[DD-PBE0 on HSE06 geometries] low quartz (SiO₂), phosphorus-on-silicon substitution next to an arsenic-on-silicon substitution (P_Si–As_Si), charge -1, spin 1/2, about C1 symmetry, nucleus: As with 3 O at 1.82 to 2.07 Å, part of the defect and with the most spin (remark: this charge is never the stable one): quadrupole coupling constant e²qQ/h of ⁷⁵As = -267 MHz, net unpaired spin inside the atomic Voronoi polyhedron = 0.700 electrons
[PBEsol on HSE06 geometries] GaAs, carbon interstitial defect (Cᵢ), charge +1, spin 1/2, about C2v symmetry, nucleus: As with 4 Ga at 2.43 to 2.46 Å, 5.55 Å from the atom with the most spin, mean of 4 alike: quadrupole coupling constant e²qQ/h of ⁷⁵As = 5.20 MHz, net unpaired spin inside the atomic Voronoi polyhedron = 0.014 electrons
[DD-PBE0 on HSE06 geometries] monoclinic ZrO2 [P21/c], As on O's site, charge 0, spin 1/2, on the O site with 3 Zr at a mean 2.09 Å, about C1 symmetry, nucleus: As with 4 Zr at 2.49 to 2.83 Å and 3 O at 2.60 to 2.81 Å, part of the defect and with the most spin (remark: this charge is never the stable one): quadrupole coupling constant e²qQ/h of ⁷⁵As = 263 MHz, net unpaired spin inside the atomic Voronoi polyhedron = 0.556 electrons
[HSE06] 4H-SiC, carbon vacancy next to an arsenic-on-silicon substitution (V_C–As_Si), 4H polytype, charge 0, spin 1/2, on the hexagonal site of Si and the quasi-cubic site of C, about Cs symmetry, nucleus: As with 3 C at 1.97 to 2.01 Å, part of the defect, 3.07 Å from the atom with the most spin: quadrupole coupling constant e²qQ/h of ⁷⁵As = -173 MHz, η_Q = 0.05, net unpaired spin inside the atomic Voronoi polyhedron = 0.037 electrons, s-projected spin magnetization within the atom's PAW sphere = 0.001 electrons, p-projected spin magnetization within the atom's PAW sphere = -0.001 electrons, d-orbital spin population in the atom's PAW sphere = 0.007 electrons
[PBEsol on HSE06 geometries] beta-Si₃N₄ [P6₃/m, no. 176], arsenic-on-nitrogen substitution (As_N), charge -3, spin 1/2, on the N site with 3 Si at a mean 1.74 Å, about C1 symmetry, nucleus: As with 2 Si at 2.28 to 2.33 Å, part of the defect and with the most spin (remark: this charge is never the stable one): quadrupole coupling constant e²qQ/h of ⁷⁵As = -86.0 MHz, net unpaired spin inside the atomic Voronoi polyhedron = 0.221 electrons
[HSE06] monoclinic HfO₂, arsenic-on-hafnium substitution (As_Hf), charge 0, spin 1/2, about C1 symmetry, nucleus: As with 3 O at 1.79 to 1.81 Å, part of the defect and with the most spin (remark: this charge is never the stable one): quadrupole coupling constant e²qQ/h of ⁷⁵As = -83.8 MHz, η_Q = 0.19, net unpaired spin inside the atomic Voronoi polyhedron = 0.343 electrons, s-projected spin magnetization within the atom's PAW sphere = 0.209 electrons, p-projected spin magnetization within the atom's PAW sphere = 0.104 electrons, d-orbital spin population in the atom's PAW sphere = -0.003 electrons